Computed values

Formula; Space group; System; Theory; Remark; Result
perovskite BaTiO3:K,Ta with 2 K_Ba and 2 Ta_Ti per 8 formula units; -; SQS, no configurational averaging, zero stress, space group: Cm; GGA-PBEsol; not checked against measurements; "frequency of the lowest optical mode at Γ in the 40-atom cell without LO-TO splitting 96 cm⁻¹; maximum optical phonon frequency at Γ (40-atom cell, LO–TO splitting neglected) 849 cm⁻¹"
hexagonal MoP; P-6m2, No. 187; Y-for-Mo substitution, chemical-potential range limited by precipitation of the pure elements or by vacancies forming spontaneously, without other compounds as competing phases; optB86b-vdW on r2SCAN geometries; not checked against measurements; "solution energy of Y under Mo-rich conditions, relative to bulk Y 0.35 eV; solution energy of Y under P-rich conditions, relative to bulk Y -1.02 eV"